DFT results

As measured, HfO2 (phase not stated) has a density of 10 g/cm³.
Q: What does PBEsol give for anatase HfO2 (space group I41/amd)?
A: The lattice constant a is 3.973 Å, the lattice constant c is 10.46 Å, the density is 8.467 g/cm³, the mean distance to the nearest neighbour is 2.048 Å, the shortest distance from Hf to its first shell of neighbours is 2.048 Å and the longest distance from Hf to its first shell of neighbours is 2.117 Å.

Q: What does PBEsol give for Hf2RuNi (space group P4/mmm)?
A: The lattice constant a is 3.169 Å, the lattice constant c is 6.379 Å, the density is 13.40 g/cm³, the mean distance to the nearest neighbour is 2.743 Å, the shortest distance from Ru to its first shell of neighbours is 2.765 Å and the longest distance from Ru to its first shell of neighbours is 2.765 Å.

Q: What does r2SCAN give for Zr4WC5 (space group R-3m) (+2% biaxial strain in the (0001) plane)?
A: The lattice constant a is 3.339 Å, the lattice constant c is 39.71 Å, the density is 7.910 g/cm³, the mean distance to the nearest neighbour is 2.324 Å, the shortest distance from C to its first shell of neighbours is 2.250 Å and the longest distance from C to its first shell of neighbours is 2.372 Å.

Q: What does r2SCAN give for InAlPAs (space group Pm) (+1.5% uniaxial strain along [010])?
A: The lattice constant a is 7.047 Å, the lattice constant b is 4.147 Å, the lattice constant c is 9.998 Å, the density is 4.223 g/cm³, the mean distance to the nearest neighbour is 2.460 Å and the shortest distance from P to its first shell of neighbours is 2.374 Å.

Q: What does PBE give for MnCoSn2O6 (space group R3) (remark: not the ground state)?
A: The lattice constant a is 5.389 Å, the lattice constant c is 14.24 Å, the density is 6.222 g/cm³, the mean distance to the nearest neighbour is 2.068 Å, the shortest distance from O to its first shell of neighbours is 2.055 Å and the longest distance from O to its first shell of neighbours is 2.373 Å.

Experimentally, SnSe (Pnma) has a density of 6.179 g/cm³.
Task: estimate the rev-vdW-DF2 result for β-SnSe.
Answer: lattice constant a 4.265 Å, lattice constant b 11.75 Å, lattice constant c 4.274 Å, density 6.129 g/cm³ and mean distance to the nearest neighbour 2.741 Å

Task: estimate the PBE result for LiRh3 (space group Imm2) (-0.8% biaxial strain in the (100) plane).
Answer: lattice constant a 2.692 Å, lattice constant b 8.583 Å, lattice constant c 4.643 Å, density 9.774 g/cm³, mean distance to the nearest neighbour 2.589 Å and shortest distance from Rh to its first shell of neighbours 2.577 Å

Task: estimate the PBEsol result for Si2GeSn (space group P-4m2) (-2% biaxial strain in the (001) plane).
Answer: lattice constant a 3.993 Å, lattice constant c 5.876 Å, density 4.386 g/cm³, mean distance to the nearest neighbour 2.448 Å, shortest distance from Si to its first shell of neighbours 2.415 Å and longest distance from Si to its first shell of neighbours 2.547 Å